With r²SCAN, we obtain for Sc6SbSe5 (space group C2/m) a width of the spectral range with hyperbolic behavior of 0.00 eV, a C*ab of 15, a lightness in CIE L*a*b* colour space of 50, a CIELAB a* of 7, a b* component in CIE L*a*b* color space of -13 and a plasma energy (minimum over polarisation directions) of 3.61 eV.